At the r2SCAN level, ordered Ga₀.₇₅Al₀.₂₅N [Cm] shows a dE_g/dT at room temperature of -0.43 meV/K, a zero-point renormalization of the band gap of -292 meV, a band-gap renormalisation ΔE_g at room temperature of -360 meV, a ΔE_g (0 K → 300 K) of -68 meV and an average electronic contribution to the dielectric constant of 5.10.

According to r2SCAN + SOC, electrons in monoclinic LiYO2 [P21/c] has a Seebeck coefficient at 900 K and a carrier concentration of 1e+18 cm⁻³ of -549 μV/K, a Seebeck coefficient at 900 K and a carrier concentration of 1e+19 cm⁻³ of -352 μV/K and a Seebeck coefficient at 900 K and a carrier concentration of 1e+20 cm⁻³ of -168 μV/K.

According to PBEsol, Co₂B [Fddd] has a bulk resistivity at room temperature of 27 micro-ohm cm. In the lab, Co2B (I4/mcm) shows a resistivity of 33 μΩ cm (298 K).

At the r2SCAN level, Hf2Ni [I4/mcm] shows an electron–phonon coupling constant λ of 0.35, a relative contribution of the three lowest phonon branches to λ of 44 %, a superconducting transition temperature of 0.00 K, a T_c (anisotropic) of 0.00 K, an electronic specific heat coefficient γ including electron-phonon enhancement of 4.6 mJ/(K² mol of formula units) and a N(E_F) for both spins of 0.48 per eV per atom. In the lab, Hf2Ni (I4/mcm) shows a superconducting temperature of 0.87 K (C16).

According to r2SCAN, InBaIO₆ [P312] (at T = 300 K) has a frequency ω at which the normalized cumulative κ_L of 100 nm grains reaches 50% of 60 1/cm and a frequency ω at which the normalized cumulative κ_L of 100 nm grains reaches 90% of 216 1/cm.

According to r2SCAN+U, Co₃Ca₂O₈ [P1̄] has a one-dimensional r.m.s. amplitude of vibration of calcium atoms at 0 K of 0.045 angstrom, a one-dimensional r.m.s. amplitude of vibration of cobalt atoms at 0 K of 0.034 angstrom and a one-dimensional r.m.s. amplitude of vibration of oxygen atoms at 0 K of 0.052 angstrom.

At the r2SCAN + SOC level, Li₂B₂Se₅ [C2/c] shows a Seebeck coefficient at zero doping and 900 K with 1/τ(E) ∝ DOS(E) of -652 μV/K.

According to r2SCAN, Sn₂ZnNiLa [P4/nmm] has a Drude plasma energy of 4.1 eV, an rms Fermi velocity √⟨v_F²⟩ of 0.62 ×10⁶ m/s, a N(E_F) for both spins of 0.36 per eV per atom, an electron–phonon coupling constant λ of 0.33, an electron-phonon coupling parameter for transport of 0.31 and an energy below which phonons contribute 50% of the transport coupling constant λ_tr of 11 meV.